DFT results

crystal & symmetry & case & theory & result \\
\hline
HfTiMoSi6 & P2 & Ta substituting for Ti, 1 in 4 & r2SCAN & lattice parameter along the a axis 4.755 angstrom; b lattice parameter 6.565 angstrom; unit-cell parameter c 4.772 angstrom; average bond length at the dopant site (10 nearest neighbors) 2.709 angstrom; relative change in volume per atom 0.190 % \\
La2PtAs2 (lanthanum platinum arsenide) & P63/mmc & Bi dopant on an As site (6-fold site), 1 in 12 & r2SCAN & lattice parameter along the a axis 4.395 angstrom; unit-cell parameter c 15.43 angstrom; average bond length at the dopant site (6 nearest neighbors) 3.255 angstrom; relative change in volume per atom 1.402 % \\